## tetragonal KAlF4(001)/tetragonal RbAlF4(001) stack
r²SCAN+rVV10 results
work of separation: 0.807 J/m²
shortest distance across: 2.65 Å
interface dipole: 0.811 eV

## P-3m1 HfS2(0001) on R-3m KErTe2(10-14)
r²SCAN+rVV10 results
work of separation: 0.280 J/m²
shortest distance across: 3.39 Å
interface dipole: 0.384 eV

## antifluorite Ir2P(111)/β-BaCu4S3(010) stack
r²SCAN+rVV10 results
remark: this method failed a lab check: work of separation
work of separation: 1.29 J/m²

## Fm-3m Au(100) on I4/m Ga2Te5(121)
r²SCAN+rVV10 results
remark: this method failed a lab check: work of separation
work of separation: 1.21 J/m²